First-principles data

| compound | case | functional | remark | segregation energy from a substitutional site in bulk Mo (negative if bound) [eV] |
|---|---|---|---|---|
| Ta solute at the Σ9(221)[1-10] STGB in bcc Mo | solute on the roomiest Mo site, 0.89 nm² of boundary per solute atom | r2SCAN | this method missed its lab check | -0.37 |